Compound & Symmetry & Case & Theory & Remark & Result \\
\hline
NiAl (CsCl-type) Σ7(321)[$\bar{1}$11] STGB with S substituted for Ni & - & solute concentration per unit boundary area: 1.09 nm⁻² & RPBE & not checked against measurements & segregation energy from the same sort of site in bulk NiAl (negative if bound) at the most stable site -1.36 eV \\
Si-doped InP (F-43m, 7.3×10²⁰ cm⁻³, 3.7% of In sites substituted) & - & ordered doping with neutral centers, lattice parameters constrained to undoped r2SCAN+rVV10 values, excluding spin-orbit coupling & TASK on r²SCAN geometries & not checked against measurements & n/N$_D$ 1 \\
SiI$_3$* → SiI$_2$* + I* on O-precovered Co/Si-terminated CoSi(100) (7.7 O/nm²) & - & surface cell area 1.17 nm² & optB88-vdW//rev-vdW-DF2 & the same calculation in rev-vdW-DF2 missed its lab check on clean surfaces' barriers; the surface itself rearranges; the layer rearranges into a lower form than its reference; the layer rearranges into a higher form than its reference, and a lower one may exist; the layer has a lower arrangement that the search missed; the saddle has no imaginary mode on a rigid slab & transition-state energy relative to the separately adsorbed products 1.05 eV \\
Co & Fm-3m & free-standing 1.21 nm thick (100) film, 7 atomic layers & GGA-PBEsol & - & maximum atomic magnetic moment 1.81 μ_B; minimum local magnetic moment (negative if antiparallel to the largest) 1.58 μ_B; sum of local magnetic moments per 7-atom cell 11.62 μ_B \\